Computed values

r2SCAN run on CaY3Si4 (space group Pmmn) finished: net magnetic moment = 0.00 μB per atom
r2SCAN run on Mg5Tl2In12Si5Sb4P20 (space group #5) finished: net magnetic moment = 0.00 μB per atom
r2SCAN run on Sc3AsS3 (space group #221) finished: net magnetic moment = 0.00 μB per atom
r2SCAN run on Ho2Ni2Cu (space group Immm) (remark: 4f moments left out) finished: net magnetic moment = 0.00 μB per atom
r2SCAN run on MgHgSi2N4 (space group I-4) finished: net magnetic moment = 0.00 μB per atom
r2SCAN run on CuNi3O5 (space group #8) (remark: the magnetic order is undecided) finished: net magnetic moment = 0.04 μB per atom
r²SCAN+rVV10 run on Cu4BC3N2 (space group #156) finished: net magnetic moment = 0.00 μB per atom
r2SCAN run on Ra2InPaO6 (space group #225) finished: net magnetic moment = 0.00 μB per atom